Simulation summary

gaseous HfCp(NMe2)3, name: (cyclopentadienyl)tris(dimethylamido)hafnium by binary-encounter-Bethe (BEB) theory on G0W0 levels//ωB97X-D3(BJ) (remark: not checked against measurements) => 8 eV total electron ionisation (EI) cross-section 0.148 Å², 10 eV total electron ionisation (EI) cross-section 1.69 Å², 12 eV total electron ionisation (EI) cross-section 3.84 Å², 15 eV total electron ionisation (EI) cross-section 8.38 Å², 20 eV total electron ionisation (EI) cross-section 18.0 Å², 30 eV total electron ionisation (EI) cross-section 31.6 Å²
gaseous Ir(C5Me5)(C2H4)2, name: bis(ethylene)(pentamethylcyclopentadienyl)iridium by binary-encounter-Bethe (BEB) theory on G0W0 levels//ωB97X-D3(BJ) (remark: not checked against measurements) => 8 eV total electron ionisation (EI) cross-section 0.427 Å², 10 eV total electron ionisation (EI) cross-section 2.26 Å², 12 eV total electron ionisation (EI) cross-section 4.80 Å², 15 eV total electron ionisation (EI) cross-section 10.0 Å², 20 eV total electron ionisation (EI) cross-section 20.6 Å², 30 eV total electron ionisation (EI) cross-section 35.1 Å²
gaseous Zr(NMe2)2, name: bis(dimethylamido)zirconium by binary-encounter-Bethe (BEB) theory on G0W0 levels//ωB97X-D3(BJ) (remark: not checked against measurements; a ground state's spin is unsure; spin-contaminated) => 8 eV total electron ionisation (EI) cross-section 1.63 Å², 10 eV total electron ionisation (EI) cross-section 3.22 Å², 12 eV total electron ionisation (EI) cross-section 4.86 Å², 15 eV total electron ionisation (EI) cross-section 7.43 Å², 20 eV total electron ionisation (EI) cross-section 12.4 Å², 30 eV total electron ionisation (EI) cross-section 19.0 Å²
gaseous VEt4, name: tetraethylvanadium by binary-encounter-Bethe (BEB) theory on Hartree-Fock orbitals with an ωB97M-V threshold (remark: not checked against measurements) => 8 eV total electron ionisation (EI) cross-section 0.0926 Å², 10 eV total electron ionisation (EI) cross-section 0.292 Å², 12 eV total electron ionisation (EI) cross-section 1.14 Å², 15 eV total electron ionisation (EI) cross-section 3.29 Å², 20 eV total electron ionisation (EI) cross-section 9.11 Å², 30 eV total electron ionisation (EI) cross-section 17.6 Å²
gaseous BH(OEt), name: ethoxohydridoboron by binary-encounter-Bethe (BEB) theory on G0W0 levels//ωB97X-D3(BJ) (remark: not checked against measurements) => 8 eV total electron ionisation (EI) cross-section 0.000114 Å², 10 eV total electron ionisation (EI) cross-section 0.247 Å², 12 eV total electron ionisation (EI) cross-section 0.476 Å², 15 eV total electron ionisation (EI) cross-section 1.19 Å², 20 eV total electron ionisation (EI) cross-section 3.21 Å², 30 eV total electron ionisation (EI) cross-section 6.35 Å²
gaseous HfF, name: hafnium monofluoride by binary-encounter-Bethe (BEB) theory on G0W0 levels//ωB97X-D3(BJ) (remark: not checked against measurements) => 8 eV total electron ionisation (EI) cross-section 0.428 Å², 10 eV total electron ionisation (EI) cross-section 1.62 Å², 12 eV total electron ionisation (EI) cross-section 2.61 Å², 15 eV total electron ionisation (EI) cross-section 3.69 Å², 20 eV total electron ionisation (EI) cross-section 5.14 Å², 30 eV total electron ionisation (EI) cross-section 6.57 Å²
gaseous GeH, name: germylidyne radical by binary-encounter-Bethe (BEB) theory on G0W0 levels//ωB97X-D3(BJ) (remark: not checked against measurements) => 8 eV total electron ionisation (EI) cross-section 0.0654 Å², 10 eV total electron ionisation (EI) cross-section 0.514 Å², 12 eV total electron ionisation (EI) cross-section 1.23 Å², 15 eV total electron ionisation (EI) cross-section 2.18 Å², 20 eV total electron ionisation (EI) cross-section 3.40 Å², 30 eV total electron ionisation (EI) cross-section 4.65 Å²
gaseous Ti(C5Me5)(OMe), name: methoxo(pentamethylcyclopentadienyl)titanium by binary-encounter-Bethe (BEB) theory on G0W0 levels//ωB97X-D3(BJ) (remark: not checked against measurements) => 8 eV total electron ionisation (EI) cross-section 0.486 Å², 10 eV total electron ionisation (EI) cross-section 1.77 Å², 12 eV total electron ionisation (EI) cross-section 3.41 Å², 15 eV total electron ionisation (EI) cross-section 7.01 Å², 20 eV total electron ionisation (EI) cross-section 15.1 Å², 30 eV total electron ionisation (EI) cross-section 26.3 Å²
gaseous Al(iPr)2, name: diisopropylaluminium by binary-encounter-Bethe (BEB) theory on G0W0 levels//ωB97X-D3(BJ) (remark: not checked against measurements) => 8 eV total electron ionisation (EI) cross-section 0.209 Å², 10 eV total electron ionisation (EI) cross-section 0.842 Å², 12 eV total electron ionisation (EI) cross-section 1.66 Å², 15 eV total electron ionisation (EI) cross-section 4.24 Å², 20 eV total electron ionisation (EI) cross-section 9.47 Å², 30 eV total electron ionisation (EI) cross-section 16.5 Å²
gaseous MnCp(CO)(SMe2), name: carbonyl(cyclopentadienyl)(dimethyl sulfide)manganese by binary-encounter-Bethe (BEB) theory on G0W0 levels//ωB97X-D3(BJ) (remark: not checked against measurements) => 8 eV total electron ionisation (EI) cross-section 0.487 Å², 10 eV total electron ionisation (EI) cross-section 1.52 Å², 12 eV total electron ionisation (EI) cross-section 2.95 Å², 15 eV total electron ionisation (EI) cross-section 5.87 Å², 20 eV total electron ionisation (EI) cross-section 12.1 Å², 30 eV total electron ionisation (EI) cross-section 21.3 Å²
gaseous Zr(OiPr), name: isopropoxozirconium by binary-encounter-Bethe (BEB) theory on G0W0 levels//ωB97X-D3(BJ) (remark: not checked against measurements) => 8 eV total electron ionisation (EI) cross-section 1.77 Å², 10 eV total electron ionisation (EI) cross-section 3.36 Å², 12 eV total electron ionisation (EI) cross-section 4.67 Å², 15 eV total electron ionisation (EI) cross-section 6.68 Å², 20 eV total electron ionisation (EI) cross-section 10.1 Å², 30 eV total electron ionisation (EI) cross-section 14.3 Å²
gaseous Ir(CO)(PH3), name: carbonyl(phosphine)iridium by binary-encounter-Bethe (BEB) theory on G0W0 levels//ωB97X-D3(BJ) (remark: not checked against measurements) => 8 eV total electron ionisation (EI) cross-section 0.0899 Å², 10 eV total electron ionisation (EI) cross-section 1.21 Å², 12 eV total electron ionisation (EI) cross-section 2.58 Å², 15 eV total electron ionisation (EI) cross-section 4.59 Å², 20 eV total electron ionisation (EI) cross-section 8.13 Å², 30 eV total electron ionisation (EI) cross-section 12.7 Å²
gaseous ZrH, name: zirconium monohydride by binary-encounter-Bethe (BEB) theory on G0W0 levels//ωB97X-D3(BJ) (remark: not checked against measurements; a ground state's spin is unsure) => 8 eV total electron ionisation (EI) cross-section 0.819 Å², 10 eV total electron ionisation (EI) cross-section 2.06 Å², 12 eV total electron ionisation (EI) cross-section 3.40 Å², 15 eV total electron ionisation (EI) cross-section 4.95 Å², 20 eV total electron ionisation (EI) cross-section 6.56 Å², 30 eV total electron ionisation (EI) cross-section 7.87 Å²
gaseous Ru(dmbd)(CO)2, name: dicarbonyl(2,3-dimethylbutadiene)ruthenium by binary-encounter-Bethe (BEB) theory on G0W0 levels//ωB97X-D3(BJ) (remark: not checked against measurements) => 8 eV total electron ionisation (EI) cross-section 0.00906 Å², 10 eV total electron ionisation (EI) cross-section 0.912 Å², 12 eV total electron ionisation (EI) cross-section 2.35 Å², 15 eV total electron ionisation (EI) cross-section 4.96 Å², 20 eV total electron ionisation (EI) cross-section 11.1 Å², 30 eV total electron ionisation (EI) cross-section 20.0 Å²
gaseous Mo(NtBu)H, name: (tert-butylimido)hydridomolybdenum by binary-encounter-Bethe (BEB) theory on G0W0 levels//ωB97X-D3(BJ) (remark: not checked against measurements) => 8 eV total electron ionisation (EI) cross-section 0.0453 Å², 10 eV total electron ionisation (EI) cross-section 0.629 Å², 12 eV total electron ionisation (EI) cross-section 1.82 Å², 15 eV total electron ionisation (EI) cross-section 4.31 Å², 20 eV total electron ionisation (EI) cross-section 8.99 Å², 30 eV total electron ionisation (EI) cross-section 15.2 Å²
gaseous CuCp, name: (cyclopentadienyl)copper by binary-encounter-Bethe (BEB) theory on G0W0 levels//ωB97X-D3(BJ) (remark: not checked against measurements) => 8 eV total electron ionisation (EI) cross-section 0.0925 Å², 10 eV total electron ionisation (EI) cross-section 0.626 Å², 12 eV total electron ionisation (EI) cross-section 1.38 Å², 15 eV total electron ionisation (EI) cross-section 3.03 Å², 20 eV total electron ionisation (EI) cross-section 6.07 Å², 30 eV total electron ionisation (EI) cross-section 10.7 Å²
gaseous BaO, name: barium monoxide by binary-encounter-Bethe (BEB) theory on Hartree-Fock orbitals with an ωB97M-V threshold (remark: not checked against measurements; too low, as an outer core shell is left out) => 8 eV total electron ionisation (EI) cross-section 0.762 Å²
gaseous SnH(NH2)2, name: diamidohydridotin by binary-encounter-Bethe (BEB) theory on G0W0 levels//ωB97X-D3(BJ) (remark: not checked against measurements) => 8 eV total electron ionisation (EI) cross-section 0.0416 Å², 10 eV total electron ionisation (EI) cross-section 0.383 Å², 12 eV total electron ionisation (EI) cross-section 1.10 Å², 15 eV total electron ionisation (EI) cross-section 2.55 Å², 20 eV total electron ionisation (EI) cross-section 4.96 Å², 30 eV total electron ionisation (EI) cross-section 8.08 Å²
gaseous Mo(NtBu)(NH2)2, name: diamido(tert-butylimido)molybdenum by binary-encounter-Bethe (BEB) theory on G0W0 levels//ωB97X-D3(BJ) (remark: not checked against measurements; a ground state's spin is unsure) => 8 eV total electron ionisation (EI) cross-section 0.708 Å², 10 eV total electron ionisation (EI) cross-section 1.54 Å², 12 eV total electron ionisation (EI) cross-section 3.01 Å², 15 eV total electron ionisation (EI) cross-section 6.00 Å², 20 eV total electron ionisation (EI) cross-section 11.8 Å², 30 eV total electron ionisation (EI) cross-section 19.6 Å²
gaseous Zr(OH)3, name: trihydroxozirconium by binary-encounter-Bethe (BEB) theory on G0W0 levels//ωB97X-D3(BJ) (remark: not checked against measurements) => 8 eV total electron ionisation (EI) cross-section 0.356 Å², 10 eV total electron ionisation (EI) cross-section 0.755 Å², 12 eV total electron ionisation (EI) cross-section 1.15 Å², 15 eV total electron ionisation (EI) cross-section 2.64 Å², 20 eV total electron ionisation (EI) cross-section 4.94 Å², 30 eV total electron ionisation (EI) cross-section 8.00 Å²
gaseous Sc(MeCp)2, name: bis(methylcyclopentadienyl)scandium by binary-encounter-Bethe (BEB) theory on G0W0 levels//ωB97X-D3(BJ) (remark: not checked against measurements) => 8 eV total electron ionisation (EI) cross-section 0.735 Å², 10 eV total electron ionisation (EI) cross-section 2.40 Å², 12 eV total electron ionisation (EI) cross-section 4.24 Å², 15 eV total electron ionisation (EI) cross-section 8.23 Å², 20 eV total electron ionisation (EI) cross-section 15.7 Å², 30 eV total electron ionisation (EI) cross-section 26.2 Å²
gaseous GeMe2(iPr), name: isopropyldimethylgermanium by binary-encounter-Bethe (BEB) theory on G0W0 levels//ωB97X-D3(BJ) (remark: not checked against measurements) => 8 eV total electron ionisation (EI) cross-section 0.115 Å², 10 eV total electron ionisation (EI) cross-section 0.524 Å², 12 eV total electron ionisation (EI) cross-section 1.33 Å², 15 eV total electron ionisation (EI) cross-section 3.39 Å², 20 eV total electron ionisation (EI) cross-section 8.08 Å², 30 eV total electron ionisation (EI) cross-section 14.5 Å²
gaseous RuCpMe, name: (cyclopentadienyl)(methyl)ruthenium by binary-encounter-Bethe (BEB) theory on G0W0 levels//ωB97X-D3(BJ) (remark: not checked against measurements) => 8 eV total electron ionisation (EI) cross-section 0.272 Å², 10 eV total electron ionisation (EI) cross-section 1.52 Å², 12 eV total electron ionisation (EI) cross-section 3.17 Å², 15 eV total electron ionisation (EI) cross-section 6.10 Å², 20 eV total electron ionisation (EI) cross-section 11.0 Å², 30 eV total electron ionisation (EI) cross-section 17.7 Å²
gaseous Ru(EtCp)Et(CO), name: carbonyl(ethyl)(ethylcyclopentadienyl)ruthenium by binary-encounter-Bethe (BEB) theory on G0W0 levels//ωB97X-D3(BJ) (remark: not checked against measurements) => 8 eV total electron ionisation (EI) cross-section 0.169 Å², 10 eV total electron ionisation (EI) cross-section 1.41 Å², 12 eV total electron ionisation (EI) cross-section 3.13 Å², 15 eV total electron ionisation (EI) cross-section 6.64 Å², 20 eV total electron ionisation (EI) cross-section 13.9 Å², 30 eV total electron ionisation (EI) cross-section 24.4 Å²
gaseous P(SH)2, name: bis(sulfanyl)phosphorus by binary-encounter-Bethe (BEB) theory on G0W0 levels//ωB97X-D3(BJ) (remark: not checked against measurements) => 8 eV total electron ionisation (EI) cross-section 0.0461 Å², 10 eV total electron ionisation (EI) cross-section 0.404 Å², 12 eV total electron ionisation (EI) cross-section 1.30 Å², 15 eV total electron ionisation (EI) cross-section 3.25 Å², 20 eV total electron ionisation (EI) cross-section 6.38 Å², 30 eV total electron ionisation (EI) cross-section 10.2 Å²
gaseous SnEt3, name: triethyltin by binary-encounter-Bethe (BEB) theory on G0W0 levels//ωB97X-D3(BJ) (remark: not checked against measurements) => 8 eV total electron ionisation (EI) cross-section 0.140 Å², 10 eV total electron ionisation (EI) cross-section 0.772 Å², 12 eV total electron ionisation (EI) cross-section 1.80 Å², 15 eV total electron ionisation (EI) cross-section 4.43 Å², 20 eV total electron ionisation (EI) cross-section 9.99 Å², 30 eV total electron ionisation (EI) cross-section 17.5 Å²
gaseous Ti(NH3), name: amminetitanium by binary-encounter-Bethe (BEB) theory on G0W0 levels//ωB97X-D3(BJ) (remark: not checked against measurements) => 8 eV total electron ionisation (EI) cross-section 2.54 Å², 10 eV total electron ionisation (EI) cross-section 4.14 Å², 12 eV total electron ionisation (EI) cross-section 5.31 Å², 15 eV total electron ionisation (EI) cross-section 6.57 Å², 20 eV total electron ionisation (EI) cross-section 8.01 Å², 30 eV total electron ionisation (EI) cross-section 9.53 Å²
gaseous VH(NHMe)3, name: hydridotris(methylamido)vanadium by binary-encounter-Bethe (BEB) theory on G0W0 levels//ωB97X-D3(BJ) (remark: not checked against measurements) => 8 eV total electron ionisation (EI) cross-section 0.0152 Å², 10 eV total electron ionisation (EI) cross-section 0.567 Å², 12 eV total electron ionisation (EI) cross-section 1.75 Å², 15 eV total electron ionisation (EI) cross-section 4.08 Å², 20 eV total electron ionisation (EI) cross-section 8.94 Å², 30 eV total electron ionisation (EI) cross-section 15.7 Å²
gaseous Ta(NtBu)(NH2)2, name: diamido(tert-butylimido)tantalum by binary-encounter-Bethe (BEB) theory on G0W0 levels//ωB97X-D3(BJ) (remark: not checked against measurements) => 8 eV total electron ionisation (EI) cross-section 0.218 Å², 10 eV total electron ionisation (EI) cross-section 1.02 Å², 12 eV total electron ionisation (EI) cross-section 2.44 Å², 15 eV total electron ionisation (EI) cross-section 5.57 Å², 20 eV total electron ionisation (EI) cross-section 11.4 Å², 30 eV total electron ionisation (EI) cross-section 19.3 Å²
gaseous Co(acac)(CO), name: (acetylacetonato)(carbonyl)cobalt by binary-encounter-Bethe (BEB) theory on G0W0 levels//ωB97X-D3(BJ) (remark: not checked against measurements) => 8 eV total electron ionisation (EI) cross-section 0.0105 Å², 10 eV total electron ionisation (EI) cross-section 0.490 Å², 12 eV total electron ionisation (EI) cross-section 1.32 Å², 15 eV total electron ionisation (EI) cross-section 3.03 Å², 20 eV total electron ionisation (EI) cross-section 7.43 Å², 30 eV total electron ionisation (EI) cross-section 14.3 Å²
gaseous HfCl2(OEt), name: dichloro(ethoxo)hafnium by binary-encounter-Bethe (BEB) theory on G0W0 levels//ωB97X-D3(BJ) (remark: not checked against measurements) => 8 eV total electron ionisation (EI) cross-section 0.112 Å², 10 eV total electron ionisation (EI) cross-section 0.440 Å², 12 eV total electron ionisation (EI) cross-section 0.826 Å², 15 eV total electron ionisation (EI) cross-section 3.22 Å², 20 eV total electron ionisation (EI) cross-section 7.59 Å², 30 eV total electron ionisation (EI) cross-section 13.4 Å²